| crystal | space group | case | theory | remark | net spin on the atom (in its Voronoi cell) [electrons] |
|---|---|---|---|---|---|
| diamond cubic silicon | Fd$\bar{3}$m | defect pair of a Pt substitutional and a S substitutional, charge -1, spin 1/2, about Cs symmetry, nucleus: Si with 4 Si at 2.36 to 2.37 Å, 3.83 Å from the atom with the most spin, mean of 2 alike | PBEsol on HSE06 geometries | this charge is never the stable one | 0.038 |
| 4H-silicon carbide | P6$_{3}$mc | defect pair of B on the Si site and Be on the Si site, 4H polytype, charge 0, spin 1/2, on the hexagonal site of Si and the hexagonal site of Si, about C1 symmetry, nucleus: C with 4 Si at 1.89 to 1.93 Å, 3.06 Å from the atom with the most spin | r²SCAN on HSE06 geometries | the cell is far too small for this state | 0.028 |
| rutile stannic oxide | - | Bi on the Sn site, charge 0, spin 1/2, about D2h symmetry, nucleus: Sn with 6 O at 2.05 to 2.08 Å, 3.25 Å from the atom with the most spin, mean of 2 alike | PBEsol on HSE06 geometries | - | 0.005 |
| cubic diamond (carbon) | - | defect pair of a Ge substitutional and a Mg substitutional, charge +1, spin 1/2, about Cs symmetry, nucleus: C with 3 C at 1.47 to 1.64 Å, 1 Mg at 1.83 Å and 1 Ge at 2.35 Å, 3.01 Å from the atom with the most spin, mean of 2 alike | r²SCAN on HSE06 geometries | - | 0.044 |